LDA gives the (001) molybdenum tetraphosphide surface (C2/c) (d_slab = 10.8 Å) a density of states within about 0.2 eV of the Fermi level of 0.303 states/eV per atom.
PBE predicts that Na4SiGeS6 (Cm) has a density of 2.116 g/cm³, a mean distance to the nearest neighbour of 2.378 Å, a lattice constant a of 7.786 Å, a lattice constant b of 13.14 Å, a lattice constant c of 5.908 Å and a β of the conventional cell of 90.23 °.
LAK predicts that Cr substituting for W in a sheet of WSSe (14.3% Cr) (remark: doubtful) has a calculated widest gap near the Fermi level of 1.495 eV and a calculated gap between filled and empty levels of 1.495 eV.
SCAN predicts that a Si(Ga) center in InGaSc2N4 (P3m1) (sublattice concentration 1/4) (remark: doubtful: it includes the strain energy of another functional's geometry) has a substitution energy of 0.04 eV.
LDA predicts that the (111) surface of diamond cubic Si (Fd-3m) (9.4 Å film, hydrogen-capped) has an electron affinity of 3.90 eV.
HSEsol predicts that an ultrathin sheet of gallium monotelluride has an ionization potential of 5.70 eV.
PET-OMat-S (machine-learned potential) predicts that the (010) TiVSi2 surface (Cmmm) (d_slab = 6.3 Å) has a surface energy of 1.08 J/m2.
PBEsol predicts that ScAlN2 (C2/m) has a lattice constant a of 10.03 Å, a lattice constant b of 3.024 Å and a lattice constant c of 5.266 Å.